Formula  System  Functional  Remark  Thermodynamic threshold energy at 0 K [eV]
the gas-phase dissociative electron attachment e⁻ + AsH2Et → AsH2 + C2H5⁻  -  r2SCAN-D4//ωB97X-D3(BJ)  not checked against measurements  2.77
gas-phase dissociative ionization e⁻ + Te(SiMe3)F → Te(SiMe3) + F⁺ + 2 e⁻  -  r2SCAN-D4//ωB97X-D3(BJ)  not checked against measurements  20.92
dissociative attachment process e + CoHF₂ → H⁻ + CoF₂ in the gas phase  -  ωB97M-V//ωB97X-D3(BJ)  not checked against measurements  0.43
gas-phase dissociative electron attachment e⁻ + BEtCl → BCl⁻ + C2H5  -  ωB97M-V//ωB97X-D3(BJ)  not checked against measurements  2.66
gas-phase dissociative ionization e⁻ + SiMe3(OCH2CF3) → SiMe3 + OCH2CF3⁺ (rearranged) + 2 e⁻  -  r2SCAN-D4//ωB97X-D3(BJ)  not checked against measurements  12.77
process (CF₃)₂CHOH(g) + e⁻ → CF₃CH(O)CF₃⁺(g, rearranged) + H(g) + 2e⁻  parent molecule: hexafluoroisopropanol  PBE0-D3(BJ)//ωB97X-D3(BJ)  -  12.65
the gas-phase dissociative ionization e⁻ + PtO3 → PtO2 + O⁺ + 2 e⁻  -  PBE0-D3(BJ)//ωB97X-D3(BJ)  not checked against measurements  16.49
gas-phase dissociative ionization e⁻ + Co(EtCp)2 → Co(EtCp) + EtCp⁺ + 2 e⁻  -  B2GP-PLYP-D3(BJ)//ωB97X-D3(BJ)  not checked against measurements; a ground state's spin is unsure  11.63
dissociative attachment process e + AsI₃ → I⁻ + AsI₂ in the gas phase  -  CCSD(T)//ωB97X-D3(BJ)  not checked against measurements  -1.15
the gas-phase dissociative electron attachment e⁻ + TaI3 → TaI2 + I⁻  -  ωB97M-V//ωB97X-D3(BJ)  not checked against measurements; a ground state's spin is unsure  0.38
electron-induced dipolar dissociation of gaseous YH₂(NH₂) into YH₂⁺ and NH₂⁻  -  PBE0-D3(BJ)//ωB97X-D3(BJ)  not checked against measurements  9.91
the gas-phase dissociative ionization e⁻ + BF3(py) → BF3⁺ + pyridine + 2 e⁻  py: pyridine  ωB97M-V//ωB97X-D3(BJ)  not checked against measurements  16.22
the gas-phase dissociative ionization e⁻ + SO2F → SOF + O⁺ + 2 e⁻  -  B2GP-PLYP-D3(BJ)//ωB97X-D3(BJ)  not checked against measurements  17.20
gas-phase dissociative ionization e⁻ + WO2Me → W(O)Me + O⁺ + 2 e⁻  -  PBE0-D3(BJ)//ωB97X-D3(BJ)  not checked against measurements  21.10
gas-phase dissociative ionization e⁻ + SeH(OtBu) → SeH⁺ + OtBu + 2 e⁻  -  r2SCAN-D4//ωB97X-D3(BJ)  not checked against measurements  11.87
the gas-phase dissociative electron attachment e⁻ + SnMe4 → SnMe3 + CH3⁻  -  PBE0-D3(BJ)//ωB97X-D3(BJ)  not checked against measurements  2.97
gas-phase DEA channel YCl₃(CO) + e⁻ → YCl₃⁻ + CO  -  B2GP-PLYP-D3(BJ)//ωB97X-D3(BJ)  not checked against measurements  -0.86
dissociative attachment process e + InF₃ → F⁻ + InF₂ in the gas phase  -  ωB97M-V//ωB97X-D3(BJ)  not checked against measurements  1.02
gas-phase ion-pair formation e⁻ + AlCl(SMe) → Al(SMe)⁺ + Cl⁻ + e⁻  -  r2SCAN-D4//ωB97X-D3(BJ)  not checked against measurements  8.09
the gas-phase dissociative electron attachment e⁻ + In(CH2SiMe3)Cl2 → In(CH2SiMe3)Cl + Cl⁻  -  B2GP-PLYP-D3(BJ)//ωB97X-D3(BJ)  not checked against measurements  0.35
the gas-phase dissociative ionization e⁻ + ZrCl(OMe) → ZrCl + OCH3⁺ (rearranged) + 2 e⁻  -  CCSD(T)//ωB97X-D3(BJ)  not checked against measurements; a ground state's spin is unsure  12.59
gas-phase dissociative electron attachment e⁻ + SnH2(OMe2) → SnH(OMe2) + H⁻  -  ωB97M-V//ωB97X-D3(BJ)  not checked against measurements  2.00
the gas-phase dissociative ionization e⁻ + ReO2(NMe2) → ReO(NMe2)⁺ + O + 2 e⁻  -  PBE0-D3(BJ)//ωB97X-D3(BJ)  not checked against measurements  14.35
the gas-phase ion-pair formation e⁻ + ZrF2(NMe2)2 → ZrF(NMe2)2⁺ + F⁻ + e⁻  -  r2SCAN-D4//ωB97X-D3(BJ)  not checked against measurements  9.21
gas-phase ion-pair formation e⁻ + GeHMe → GeMe⁺ + H⁻ + e⁻  -  ωB97M-V//ωB97X-D3(BJ)  not checked against measurements  9.02
the gas-phase dissociative ionization e⁻ + SiClI3 → SiI3 + Cl⁺ + 2 e⁻  -  PBE0-D3(BJ)//ωB97X-D3(BJ)  not checked against measurements  17.15
polar dissociation of an isolated P(CF₃)₃ molecule to P(CF₃)₂⁻ and CF₃⁺ by electron impact  -  B2GP-PLYP-D3(BJ)//ωB97X-D3(BJ)  not checked against measurements  9.15
dissociative electron attachment to gas-phase IrH₂F yielding IrH₂⁻ + F  -  CCSD(T)//ωB97X-D3(BJ)  not checked against measurements; a ground state's spin is unsure  2.93
ionizing collision of an electron with a free CH₂(SiH₃)₂ molecule producing SiH₃CHSiH₃ + H⁺ + 2e  parent molecule: 1,3-disilapropane  CCSD(T)//ωB97X-D3(BJ)  not checked against measurements  17.80
gas-phase dissociative ionization e⁻ + BMe2F → BMeF + CH3⁺ + 2 e⁻  -  B2GP-PLYP-D3(BJ)//ωB97X-D3(BJ)  not checked against measurements  14.20
gas-phase dissociative electron attachment e⁻ + Zr(MeCp)2Me(OMe) → Zr(MeCp)2Me⁻ + OCH3  -  r2SCAN-D4//ωB97X-D3(BJ)  not checked against measurements; a ground state's spin is unsure  3.97
gas-phase electron-impact dissociative ionization e + SiCl₂(SH) → SiCl₂⁺ + SH + 2e  -  CCSD(T)//ωB97X-D3(BJ)  not checked against measurements  11.58